Computed values

When trigonal CuSb2Se4 (P3m1) is calculated with GGA-PBE, the ρ is 5.57 g/cm3, the energy above the convex hull of competing phases is 36 meV atom⁻¹, the atomization energy per atom is 2.96 eV per atom and the D(E_F) is 0.64 per eV per atom.
When a (20-21)-oriented surface of trigonal MgAu9 (P-3m1) is calculated with r2SCAN meta-GGA, the surface energy per unit area is 0.88 J/m².